Calculated properties

HSE06 run on diamond cubic Si (Fd-3m), Zn on Si's site finished: E(-2/-1) - E_VBM = 0.80 eV, E_CBM - E(-2/-1) = 0.34 eV; vs experiment: Si (Fd-3m): defect level above the valence band 0.31 eV (for Zn, double acceptor, 0/-), defect level below the conduction band 0.53 eV (for Zn, double acceptor, substitutional)
r2SCAN run on rhombohedral perovskite LaAlO3, Ca(La)–V(O) complex, in its lowest form at each charge (remark: the pair may not be bound; its two charges lie on unlike sites or axes; not checked against measurements) finished: acceptor ionization energy (-1/0) = 3.40 eV
HSE06 run on CuAu-I ordered InGaAs2 (P-4m2, tetragonal), Cu(Ga) defect, net spin 1 μB at charge -1 and 0 μB at charge -2 finished: E(-2/-1) - E_VBM = 0.46 eV, E_CBM - E(-2/-1) = 0.17 eV
DD-r²SCAN run on sinoite (Si2N2O), Bi(Si) defect, in its lowest form at each charge (remark: a doubtful state; not checked against measurements) finished: acceptor ionization energy (-1/0) = 3.41 eV, shift per unit pressure of the (0/-1) defect level measured from the valence band edge, ET − EV = 30 meV/GPa, pressure coefficient of EC − ε(0/-1) = 33 meV/GPa
DD-r²SCAN run on GaSb, vanadium atom occupying a gallium lattice site, in its lowest form at each charge (remark: not checked against measurements) finished: acceptor ionization energy (-1/0) = 0.62 eV, shift per unit pressure of the (0/-1) defect level measured from the valence band edge, ET − EV = 9 meV/GPa, pressure coefficient of EC − ε(0/-1) = 136 meV/GPa
DD-r²SCAN run on baddeleyite-type HfO2, C(O)–Nb(Hf) complex, in its lowest form at each charge (remark: its two charges lie on unlike sites or axes; not checked against measurements) finished: E(-1/+2) - E_VBM = 3.11 eV, shift per unit pressure of the (+2/-1) defect level measured from the valence band edge, ET − EV = 8 meV/GPa, pressure coefficient of EC − ε(+2/-1) = 0 meV/GPa
r2SCAN run on GaAs, V(Ga)–H(i) complex, in its lowest form at each charge (remark: the spin is unsure) finished: acceptor ionization energy (-1/0) = 0.12 eV, shift per unit pressure of the (0/-1) defect level measured from the valence band edge, ET − EV = -9 meV/GPa, pressure coefficient of EC − ε(0/-1) = 120 meV/GPa
r²SCAN with HSE06 band edges run on MgZn3Se4 (P-43m), interstitial Si, an ordered alloy (remark: a lower state may be missing; the guest may have taken a host atom's site; an unsure finite-size correction; the host's gap may be too narrow) finished: E(+2/+4) - E_VBM = 0.74 eV, E_CBM - E(+2/+4) = 1.90 eV
HSE06 run on alpha-quartz SiO2, V(O)–V(O) complex, net spin 1 μB at charge +1 and 0 μB at charge 0, in a metastable form at charge 0 (remark: one charge is never the lowest (negative U)) finished: E(0/+1) - E_VBM = 5.19 eV, donor ionization energy (0/+1) = 2.63 eV
HSE06 run on 3C-SiC (F-43m, cubic), V(Si)–H(i) complex, in its lowest form at each charge (remark: the spin is unsure; not checked against measurements) finished: acceptor ionization energy (-1/0) = 1.53 eV, shift per unit pressure of the (0/-1) defect level measured from the valence band edge, ET − EV = -6 meV/GPa, pressure coefficient of EC − ε(0/-1) = 4 meV/GPa
r2SCAN run on nitrogen substituting for oxygen in amorphous gallium zinc oxide with Ga:Zn = 1:2, mean over sites (remark: a learned potential made the glass; not checked against measurements, and a related check on crystals missed) finished: E(-1/+1) - E_VBM = 0.54 eV
r2SCAN run on interstitially incorporated Ni in amorphous GeO2, mean over cells' lowest sites (remark: not checked against measurements; a learned potential made the glass; charge or spin leaves the guest in some cells; an electronic state is unsure; inside a band) finished: E(+2/+3) - E_VBM = -0.77 eV
HISS run on bixbyite In2O3 (Ia-3), Te on O's site, net spin 1 μB at charge +3 and 0 μB at charge +2, in a metastable form at charge +3 (remark: it has rearranged away from the named sites; one charge is never the lowest (negative U); this method missed its lab check) finished: E(+2/+3) - E_VBM = 1.13 eV, E_CBM - E(+2/+3) = 2.41 eV
HSE06 run on α-TeO2, Ir(Te) defect (remark: spin-orbit coupling matters here, and is left out; less sure for a partly filled d or f shell; the host's gap may be too narrow) finished: E(+1/+2) - E_VBM = 0.67 eV, E_CBM - E(+1/+2) = 3.53 eV, E(0/+1) - E_VBM = 1.30 eV, donor ionization energy (0/+1) = 2.89 eV, acceptor ionization energy (-1/0) = 1.68 eV, E_CBM - E(-1/0) = 2.52 eV
DD-r²SCAN run on rutile TiO2 (P42/mnm), Pt on Ti's site, net spin 1 μB at charge +1 and 0 μB at charge 0 (remark: depends on the cell's size) finished: E(0/+1) - E_VBM = 0.71 eV, donor ionization energy (0/+1) = 2.76 eV
r²SCAN with HSE06 band edges run on wurtzite BeO (P63mc, hexagonal), Nb(Be) defect (remark: less sure for a partly filled d or f shell; an unsure finite-size correction; a charge may not be stable; the host's gap may be too narrow) finished: E(-3/-2) - E_VBM = 8.66 eV, E_CBM - E(-3/-2) = 0.91 eV